First-principles data

* reaction RuCp(CO)2* → Ru(CO)2* + (Cp)* on Ru(0001): rev-vdW-DF2 (remark: this method puts whole depositions too far uphill) reaction energy with each species adsorbed separately -0.14 eV
* pristine NiAl (110) facet, C atom (in CF; bonded to F, and to 2 Ni and 2 Al of the surface) of reacted CF2 (split into CF (on Al and Ni) and F (on Al)), θ = 1.08 nm⁻²: RPBE ΔSCF on r2SCAN+rVV10 geometries (remark: its lab check passed, but had no case like this; other products may be lower) E_B(C 1s) (E_F = 0, calibrated to one experimental line) 284.48 eV
* bare NiSi(010), in the setting Pnma, whose b is the shortest axis, surface Si atom (bonded to 4 Ni and Si, and to O of the adsorbate; level with the adsorbate-free surface's top heavy atom) beside intact adsorbed iPrOH, coverage 0.89 per nm²: r2SCAN+rVV10 (remark: the thin slab distorts; the surface is metastable, as it has a lower form) Si-Ni bond length (min) 2.23 angstrom, maximum bond distance r_max(Si–Ni) 2.41 angstrom, Si-Si bond distance 2.45 angstrom, Si–O bond length to the adsorbate 1.85 angstrom
* bond scission in a free Ir(CO)(PF3) molecule to form Ir(PF3) and CO: r2SCAN-D4//ωB97X-D3(BJ) (remark: not checked against measurements) 0 K bond dissociation energy 2.25 eV
* CH3CHCH adsorbate on a Si/Ti-terminated (131) slab of C54-type TiSi2 (bulk axes a < b < c): rev-vdW-DF2 net charge of the adsorbed species by Bader analysis -1.21 e, adsorbate-induced work function change, one adsorbate per 1.11 nm² -0.34 eV, highest harmonic vibrational frequency of the adsorbate 3043 1/cm
* vacancy-compensated Mg-doped HfO2 in the antipolar Pbca structure, 3.12% Mg on cation sites, 1.56% V_O on O sites, on a (111) polar-phase template at +1% epitaxial strain, in its own energetically favored orientation, one Hf31MgO63 quasirandom configuration: HSE06 on r2SCAN+rVV10 geometries (remark: not checked against measurements) HOMO offset relative to the polar Pca2_1 film, with levels aligned at the anions -0.08 eV, lowest unoccupied level relative to that of the polar Pca21 film, aligned at the anions 0.00 eV
* gas-phase reaction InHCl2 → InHCl + Cl: PBE0-D3(BJ) (remark: not checked against measurements) bond dissociation enthalpy at 298 K 378.3 kJ mol⁻¹, reaction entropy ΔS_r (298 K, 1 bar) 133 J/(mol K)
* gas-phase reaction SiMeCl3 → SiCl3 + Me: a collision-limit estimate on ωB97M-V//PBE0-D3(BJ) (remark: not checked against measurements) log10 k_∞ (s⁻¹), upper bound, 200 °C -25.6, log10 k_∞ (s⁻¹), upper bound, 300 °C -17.9, log10 k_∞ (s⁻¹), upper bound, 400 °C -12.5